First-principles data

Calculations on rhenium replacing indium in cubic InAl$_3$P$_4$ (P-43m) (chemically ordered alloy) with HSE yield a closest rhenium–phosphorus distance, charge state -1 of 2.32 Å and a rhenium displacement from the lattice site in the -1 charge state of 0.07 Å.